DFT results

Q: What does PBEsol give for the (001) surface of CoFe (P2/c) (8.0 Å film)?
A: The mean density of states in a window of roughly ±0.2 eV centred on EF is 0.979 states/eV per atom, the spin polarization P close to the Fermi level is -59.18 % and the maximum spin magnetic moment on a single atom is 2.764 μB.

Task: estimate the PBE+D3(BJ) result for a 2D form of Mo3S4Se2 (Cm) (number of layers: 2).
Answer: mean nearest-neighbour (NN) spacing 2.428 Å, thickness between the outermost atoms 9.440 Å and average interlayer spacing 6.137 Å

Q: What does LDA give for Pb2SeS (P4/mmm) (remark: doubtful: the cell and its end members may not have kept one structure)?
A: The mixing energy relative to PbS and PbSe in the Fm-3m structure is 12.04 meV/atom.

Task: estimate the PET-OMat-S+D3(BJ) (machine-learned potential) result for a (11-20) slab of ZrRuN2 (R-3m) (film 8.3 angstroms in thickness).
Answer: γ_surf 3.24 J m⁻²